Simulation summary

MgTl₂SiTe₄ in I4̄2m, tetragonal
functional: GLLB-SC
conduction-band effective mass: 0.44 mₑ

Rb₂Zn₂OS₂ in C2/m, monoclinic
functional: HISS
computed energy gap: 4.2 eV

Hf-Au-Zn compound Hf₂Au₃Zn in P4mm, tetragonal
functional: DFT-PBEsol
volume: 18 Å³ per atom

Sc₄SbTe₄ in C2/m, monoclinic, ε_[001] = -2%, uniaxial
functional: DFT (r2SCAN)
remark: without LO-TO splitting
top zone-centre optical mode: 231 cm⁻¹

β′-MoO3 in P21/c, +2.25% shear strain between [010] and [001]
functional: DFT-PBEsol
remark: without LO-TO splitting
top zone-centre optical mode: 1018 cm⁻¹
experimental value: unstrained MoO3 (α, orthorhombic, Pnma): highest zone-centre phonon = 995 cm⁻¹ (powder, Raman-active modes only, Raman scattering)

Al5As2P3 in R3m, +1.5% biaxial strain in the (0001) plane
functional: DFT (r2SCAN)
volume: 22 Å³ per atom

ScTiRh in P4/nmm, on the lattice of ScTiCu
functional: HISS
computed energy gap: 0.0 eV

CaTl₂SnSe₄ (calcium thallium tin selenide) in I4̄2m, tetragonal
functional: DFT-PBEsol
volume: 28 Å³ per atom